Simulation summary

* amorphous Ga2O3, O atom (bonded to 3 Ga; 3.47 Å from the defect) at interstitial H (charge -1; as a hydroxyl; nearest metals Ga at 2.5 Å, Ga at 2.5 Å, Ga at 2.8 Å, Ga at 3.0 Å and Ga at 3.0 Å): HSE06 on r2SCAN geometries (remark: such values missed their lab check; a learned potential made the glass; metals trap two of the electrons, and in HSE06 such forms are almost never as stable as charge +1; includes a lasting rearrangement of the glass) oxygen-17 quadrupolar coupling C_Q 4.39 MHz
* In-Ga-O in the amorphous phase (In:Ga at. ratio 2:1), O atom (bonded to 1 In and 2 Ga; 3.11 Å from the defect) at interstitial H (charge +1; as a hydroxyl; nearest metals Ga at 2.4 Å, In at 2.7 Å, Ga at 2.8 Å, Ga at 3.0 Å and In at 3.2 Å): HSE06 on r2SCAN geometries (remark: such values missed their lab check; a learned potential made the glass) oxygen-17 quadrupolar coupling C_Q 2.30 MHz